Simulation summary

At the rev-vdW-DF2 level, Sn2Si3C4Ge (space group P3m1) shows a density of states within about 0.2 eV of the Fermi energy of 0.160 states/eV per atom.
At the DFT-PBEsol level, AuCuSn2 (space group P-3m1) (-1.5% uniaxial deformation along [0001]) shows a density of states within about 0.2 eV of the Fermi energy of 0.317 states/eV per atom, an average electron speed at the Fermi level of 11.44 10⁵ m/s and a uniaxial stress (+ tensile, − compressive) of -2.358 GPa.
According to DFT-PBE, ordered Ta0.6Nb0.4C (space group R-3m) ((0001) in-plane biaxial strain of +1%) has a density of states within about 0.2 eV of the Fermi energy of 0.355 states/eV per atom, a strain-induced change in total energy of 4.250 meV per atom and an average in-plane stress (tensile positive) of 5.888 GPa.
According to DFT-PBEsol, Ti2Ru4RhAl3 (space group P4mm) ((110) in-plane biaxial strain of -2.25%) has a density of states within about 0.2 eV of the Fermi energy of 0.469 states/eV per atom and an average in-plane stress (tensile positive) of -10.76 GPa.